At the r²SCAN+rVV10 level, B2H6/freestanding 1L-MoS2 with V_S in the top S plane at a concentration of 1 per 16 sites of that plane (associative (non-dissociative) adsorption at 0.72 nm⁻²) shows a nearest nonbonded approach of adsorbate B to surface S of 3.43 Å and a largest change in B-H bond length on adsorption of 0.005 Å.